Computed values

Compound; Space group; System; Method; Remark; Result
ordered Ge0.875Si0.125; P3m1; neutral v_Ge (site 3 of 7), 32-atom host supercell; LDA; doubtful; "net μ_spin per cell 0.276 μ_B; maximum local spin moment 0.047 μ_B"
Ruddlesden–Popper Ba3Zr2O7; -; neutral v_O (site 2 of 3), 24-atom host supercell; r2SCAN; -; "net μ_spin per cell 0.000 μ_B; maximum local spin moment 0.000 μ_B"
Y2ZnSe4; Fd-3m; Zr_Y, x_Zr = 12.5%; PBEsol; doubtful; "net μ_spin per cell 0.208 μ_B; maximum local spin moment 0.048 μ_B"
ordered In0.125Al0.875N; P3m1; Cd_Al (site 1 of 7), x_Cd = 3.57%; PBE; doubtful: the moment doesn't fit the electron count, so bands are partly filled on this k-mesh; "net μ_spin per cell 0.665 μ_B; maximum local spin moment 0.139 μ_B"
GaAl5P6; P3m1; neutral v_Al (site 5 of 5), 36-atom host supercell; PBEsol; doubtful: the moment doesn't fit the electron count, so bands are partly filled on this k-mesh; "net μ_spin per cell 0.750 μ_B; maximum local spin moment 0.201 μ_B"
Hf3S5Se; -; As_S (site 1 of 2) in a sheet, x_As = 20%; SCAN; doubtful: the moment doesn't fit the electron count, so bands are partly filled on this k-mesh; "net μ_spin per cell 0.840 μ_B; maximum local spin moment 0.190 μ_B"
ordered Ge0.5Si2.5N4; Pm; O_N (site 1 of 8), x_O = 12.5%; PBE; -; "net μ_spin per cell 1 μ_B; maximum local spin moment 0.326 μ_B"
Hf3ZrTi2N6; P-1; V substituting for Ti, 1 in 4; r2SCAN; doubtful; net μ_spin per cell 1.317 μ_B
Li2MgMn3O8; R-3m; neutral Li vacancy, 56-atom cell; r2SCAN; -; "net μ_spin per cell 35 μ_B; maximum local spin moment 2.572 μ_B"
GaAlO3; Cm; neutral Ga vacancy (6-fold site), 30-atom cell; PBEsol; -; "net μ_spin per cell 3 μ_B; maximum local spin moment 0.411 μ_B"
MgZnO2; P4/mmm; neutral Zn vacancy, 32-atom cell; LAK; doubtful: the moment doesn't fit the electron count, so bands are partly filled on this k-mesh; "net μ_spin per cell 1.776 μ_B; maximum local spin moment 0.129 μ_B"
GaAl3As3Bi; R3m; neutral v_Al (next to 1 As and 3 Bi), 32-atom host supercell; HSE06; doubtful; "net μ_spin per cell 0.480 μ_B; maximum local spin moment 0.133 μ_B"
willemite-II silicon nitride; I-43d; neutral v_Si, 28-atom host supercell; PBE+D3(BJ); -; "net μ_spin per cell 4 μ_B; maximum local spin moment 0.233 μ_B"
ScGa3Al2N6; Cm; neutral v_Ga (site 3 of 3), 36-atom host supercell; PBE; doubtful; net μ_spin per cell 3 μ_B
open-framework Si (Si24); Cmcm; neutral Si vacancy (site 2 of 3), 36-atom cell; PBE; doubtful: the moment doesn't fit the electron count, so bands are partly filled on this k-mesh; "net μ_spin per cell 0.733 μ_B; maximum local spin moment 0.134 μ_B"
ordered Ge1.5Si1.5N4; C2; neutral v_Si (site 1 of 2), 28-atom host supercell; WC; -; "net μ_spin per cell 4 μ_B; maximum local spin moment 0.620 μ_B"